Computed values

cubic BaZrO3 [Pm-3m] / DFT (PBEsol) (remark: doubtful) / hole effective mass (harmonic mean over directions) 1.169 m_e